At the PBEsol level, interstitial Cl in α-quartz GeO2 in P3121 (in the lowest form on its migration path) (remark: not checked against measurements) shows a lowest principal value of the elastic dipole (positive if it expands the crystal) (charge +1, Fermi level at the valence band top) of 3.1 eV, a middle principal value of the elastic dipole (positive if it expands the crystal) (charge +1, Fermi level at the valence band top) of 3.5 eV and a highest principal value of the elastic dipole (positive if it expands the crystal) (charge +1, Fermi level at the valence band top) of 5.9 eV.
According to HISS, a Si vacancy near the interface of HfO$_{2}$/SiO$_{2}$ on Si$_{0.75}$Ge$_{0.25}$(001) pseudomorphically strained to Si (3.1 Å into the Si0.75Ge0.25 from interface 4, the lower (001) face of Si0.75Ge0.25 against SiO2, at a site bonded to 2 Ge + 2 Si, Fermi level at the VBM of Si0.75Ge0.25, against Si) (remark: one site in one model; a nearby site is lower; a lower state of another sort isn't counted; not checked against measurements) has a formation energy (charge 0) of 4.22 eV.
At the harmonic transition-state theory on optB88-vdW//rev-vdW-DF2 level, Al(CH$_{3}$)$_{3}$F* + WF$_{5}$* → Al(CH$_{3}$)$_{2}$F* + W(CH$_{3}$)F$_{5}$* on W(110) (remark: the same calculation in rev-vdW-DF2 missed its lab check on barriers; a bond is so stretched that an adsorbate may be little more than its pieces; a lower path, on which other bonds change too, may exist; the path's real top is probably higher; only an estimate, as no saddle converged; further bonds break past the saddle) shows a log10 of the backward rate constant in s⁻¹ (300 °C, per site at unit coverages) of 10.1.
According to PBEsol ΔSCF on HSE06 geometries, an O atom (bonded to 1 Si at 1.58 Å and 1 In at 2.05 Å with an angle of 130°; 2.7 Å from the defect's centre; 1.7 Å into the amorphous SiO2 from the interface) at an O vacancy with added 2 F (charge 0; at the interface) in a stack of atomistic model 2 of the all-amorphous SiO$_{2}$-on-InGaZnO$_{4}$ stack (remark: atoms' shifts narrowly missed their lab check; one small model of the interface; includes this model's interface dipole) has a core-level O 1s binding-energy shift (relative to the mean line inside the amorphous InGaZnO4 without the defect) of -0.53 eV, an initial-state part of the O 1s shift (relative to the mean line inside the amorphous InGaZnO4 without the defect) of -1.54 eV and a final-state (screening) part of the O 1s shift (relative to the mean line inside the amorphous InGaZnO4 without the defect) of 1.01 eV.
According to PBEsol on HSE06 geometries, the Ca$_{Ga}$-F$_{N}$ associate in GaN (charge 0, spin 1/2, about C1 symmetry, nucleus: Ga with 4 N at 1.93 to 1.95 Å, 3.12 Å from the atom with the most spin) (remark: this charge is never the stable one; the isotropic part lacks core polarization) has an isotropic ⁶⁹Ga hyperfine coupling a of 109 MHz and an axial ⁶⁹Ga hyperfine coupling b (A∥ = a + 2b) of 3.82 MHz.
According to r²SCAN molecular dynamics, the recoil ejection of SiF from the surface of HF-modified Si(100) (1.7 HF nm⁻² added to the bare p(2×2) buckled-dimer surface) (COM kick to SiF along the outward normal, 3 Si-Si bonds to slab, group's Si at depth 1.50 Å from topmost atom, A$_{cell}$ = 1.18 nm², T = 0 K) (remark: this method missed its lab check on differences between elements' cohesive energies; a weaker kick sends it skimming sideways, and might free it in the end; the threshold for a recoil of one of its atoms alone could be quite different) has a threshold recoil energy of 8.23 eV and a ratio of the threshold recoil energy to the frozen-atom removal energy of 1.31.
According to r²SCAN on HSE06 geometries, the Ga$_{In}$-O$_{i}$ associate in c-In$_{2}$O$_{3}$ (charge +1, spin 1/2, on the In site with 6 O at a mean 2.19 Å, about C1 symmetry, nucleus: O with 1 Ga at 1.96 Å and 3 In at 2.18 to 2.29 Å, 2.57 Å from the atom with the most spin) (remark: in a test radical the isotropic part was over 25% off the all-electron value) has an isotropic ¹⁷O hyperfine coupling a of -7.47 MHz and an axial ¹⁷O hyperfine coupling b (A∥ = a + 2b) of -6.80 MHz.
According to HSE06, migration of the Br interstitial in cubic ZnS (path: the lowest for long-range travel, charge +1) (remark: not checked against measurements) has a lowest principal value of the saddle's elastic dipole less the ground state's orientation average (positive if it expands the crystal) of -2.6 eV, a middle principal value of the saddle's elastic dipole less the ground state's orientation average (positive if it expands the crystal) of -1.4 eV and a highest principal value of the saddle's elastic dipole less the ground state's orientation average (positive if it expands the crystal) of 2.2 eV.
At the RPBE//r²SCAN+rVV10 level, the etch step SF6(g) → F (on 1 W) + SF5 (on 1 O) (SF6 breaking its S-F bond) on bare monoclinic WO3(001) (1.08 nm² cell) (remark: not checked against measurements) shows an adsorption energy before reaction (negative if bound) of 0.34 eV, a reaction energy (from the separated reactants to the product) of 0.94 eV and an energy of the same dissociation (from the separated reactants to its lowest product found, which may be bonded otherwise than in the equation) of 1.07 eV.
At the r²SCAN level, Ta on Zr's site next to a vacancy of O in monoclinic ZrO2 in P21/c (charge -1, on the O site with 4 Zr at 2.15 to 2.27 Å) (remark: the vacancy's electrons may be shared out unevenly) shows a Bader charge of O (one atom 3.8 Å from the defect's centre) of -1.31 e, a Bader charge of Zr (one atom 3.9 Å from the defect's centre) of 2.64 e, a Bader charge of Zr (one atom 4.3 Å from the defect's centre) of 2.63 e, a Bader charge of O (one atom 4.3 Å from the defect's centre) of -1.31 e, a Bader charge of Zr (one atom 4.4 Å from the defect's centre) of 2.64 e and a Bader charge of Zr (one atom 4.9 Å from the defect's centre) of 2.65 e.
According to HSE06, Au$_{Al}$ in AlN (charge -1, spin 1/2, about C3v symmetry, nucleus: Al with 4 N at 1.89 to 1.91 Å, 4.96 Å from the atom with the most spin) has a quadrupole coupling eQVzz/h of ²⁷Al of 1.56 MHz, a field-gradient asymmetry η of 0.00, a net spin on the atom (in its Voronoi cell) of 0.006 electrons, a net s spin on the atom (in its PAW sphere) of 0.001 electrons, a net p spin on the atom (in its PAW sphere) of 0.003 electrons and a net d spin on the atom (in its PAW sphere) of 0.001 electrons.
According to r²SCAN, Si (Fd-3m) with V on 0.781% of the Si sites (3.9×10²⁰ cm⁻³) (periodic array of neutral dopants, at the undoped r2SCAN lattice, no spin-orbit coupling) (remark: not checked against measurements; its carriers are neither clearly free nor bound) has a mean energy of the majority-spin V d level in the conduction band (above the valence band edge) of 1.41 eV, a bottom of the majority-spin V d level in the conduction band (above the valence band edge) of 1.09 eV, a top of the majority-spin V d level in the conduction band (above the valence band edge) of 1.77 eV, a filling of the majority-spin V d level in the conduction band of 0.0 % and a share on V of the majority-spin V d level in the conduction band of 39 %.